DFT results

TaRuAs (tantalum ruthenium arsenide) (Pnma) was studied in r2SCAN meta-GGA, where its magnitude of the Ru quadrupole coupling constant equals 7.47 MHz, its highest zero-field quadrupole resonance frequency of the Ru nuclei equals 1.99 MHz, its V<sub>zz</sub>(As) equals 1.76 ×10²¹ V/m², its asymmetry parameter of the electric field gradient at As equals 0.28, its magnitude of the As quadrupole coupling constant equals 13.2 MHz and its highest zero-field quadrupole resonance frequency of the As nuclei equals 6.69 MHz.